DFT results

Compound	Symmetry	System	Theory	Remark	Specific surface energy [J m-2]
(112̄0) Ga1 Pd2 Sc1 surface	P6₃/mmc, no. 194	t_film = 10.6 Å	HSE12s	doubtful: it includes the strain energy of another functional's geometry	1.4